Computed values

| Formula | Symmetry | Case | Functional | Remark | Energy relative to the P-6m2 order with 33% unlike pairs [meV/atom] |
|---|---|---|---|---|---|
| ordered AlSe0.5S0.5 | No. 187 | ordered P-6m2 structure with 0% unlike-atom pairs | r²SCAN+D3(BJ) | - | -0.104 |
| ordered GaSe0.5S0.5 | No. 187 | ordered P-6m2 structure with 0% unlike-atom pairs | LDA | doubtful: it includes the strain energy of another functional's geometry | 0.138 |